Computed values

When Be3ScN3 [#194] is calculated with DFT (r2SCAN), the volume is 8.1 Å³/atom.